Calculations on $\mathrm{Au_{Pt}}$ in Al$_{4}$IrNiPtRu (Pmmm, No. 47) (on 1 of 4 sublattice sites) with GGA-PBE (remark: doubtful: it includes the strain energy of another functional's geometry) yield a substitution energy of 1.60 eV.

With GGA-PBE, we obtain for zirconium molybdenum tungsten oxide (Zr$_{2}$MoWO$_{10}$) (Cm, No. 8) a calculated width of the largest electronic gap close to E$_{F}$ of 0.717 eV and a calculated HOMO-LUMO energy gap ΔE$_{HL}$ of 0.717 eV.